{"compound": "clean Si(001)-2×1", "system": "reaction SiH4(g) → SiH3* + H* (dissociative adsorption) at the two atoms of one dimer (bare Si and bare Si), 2.36 nm² cell", "method": "r2SCAN+rVV10", "length of the new Si-Si bond in the product [Å]": 2.35, "length of the new H-Si bond in the product [Å]": 1.49}